First-principles data

CaSrNBr (space group #10) / DFT (LDA) / static dielectric constant κ: 16.6
LaSr2NaSe4 (space group #10), -1.5% isotropic strain within the (001) plane / DFT (r2SCAN) / static dielectric constant κ: 12.5
AuRbO2 (space group #63) / DFT (r2SCAN) / static dielectric constant κ: 5.8
SnLiCsS2 (space group #12) / DFT (PBEsol) / static dielectric constant κ: 11.0
Ba4As2HBr (space group R-3m), +3% biaxial strain in the (0001) plane, other dimensions held / DFT (PBEsol) (remark: doubtful) / static dielectric constant κ: 25.2
SrCu2SiSSe3 (space group P1) / DFT (PBEsol) (remark: doubtful) / static dielectric constant κ: 13.4
Na2SiSO6 (space group #146) / DFT (PBEsol) / static dielectric constant κ: 8.0
Cu2SrO2 (space group #141) / DFT (r2SCAN) / static dielectric constant κ: 13.5
RuYKH6 (space group #216) / DFT (PBEsol) / static dielectric constant κ: 16.9
ZnLi2BrCl3 (space group #8) / SG4 / static dielectric constant κ: 5.1
BaCa3Se4 (space group P63/mmc) / DFT (PBEsol) / static dielectric constant κ: 12.1
ReRb2CsO4 (space group #82), +2.4% isotropic strain within the (001) plane / DFT (r2SCAN) / static dielectric constant κ: 9.2
Al4SiGe3P4 (space group #8) / DFT (PBEsol) (remark: doubtful) / static dielectric constant κ: 12.7
SnCs2BrI3 (space group #71) / r2SCAN+D3(BJ)-ATM (remark: doubtful) / static dielectric constant κ: 21.4
AuCs2As (space group #63), +0.75% isotropic strain within the (001) plane / DFT (r2SCAN) (remark: doubtful) / static dielectric constant κ: 12.6
LiNbO2 (space group R3m) / DFT (r2SCAN) / static dielectric constant κ: 14.8